a-InGaZnO4 (low density, 5.53 g/cc), In atom (bonded to 5 O; to 6 O without the defect; 2.57 Å from the defect) at an O vacancy holding two H (charge +2; as one H on metal and a hydroxyl; the missing O was bonded to 4 In; nearest metals In at 2.3 Å, In at 2.3 Å, In at 2.3 Å, In at 2.6 Å and Ga at 3.6 Å) / r2SCAN (remark: such values missed their lab check, which had only other elements; a learned potential made the glass) / nuclear quadrupole interaction constant C_Q(¹¹⁵In) 334 MHz / asymmetry parameter η of the electric field gradient tensor 0.41